| formula | symmetry | theory | D_calc [g/cm³] | decomposition energy (negative if stable) [meV atom⁻¹] | DOS at the Fermi level [per eV per atom] |
|---|---|---|---|---|---|
| Pd2HfGa | P63/mmc | PBEsol | 11.58 | 26 | 0.55 |